DFT results

formula  symmetry  theory  remark  enthalpy of mixing ΔH_mix from the P4/mmm end members Ba2HfZrO6 and Sr2HfZrO6 [meV atom⁻¹]
orthorhombic BaSrHfZrO6  Pmmm  LDA  doubtful: it includes the strain energy of another functional's geometry  1.112